Computed values

1. orthorhombic AgNO2 (space group #44): DFT (LDA) theoretical largest energy gap near the Fermi level 1.110 eV, theoretical HOMO-LUMO energy gap ΔEHL 1.110 eV